DFT results

| Formula | Functional | Singlet–triplet gap (ES − ET) [eV] |
|---|---|---|
| neutral OV center in 3C-SiC with a back C atom under (+1.4, +1.4, −0.6)% strain | r2SCAN with broken-symmetry determinants | 0.10 |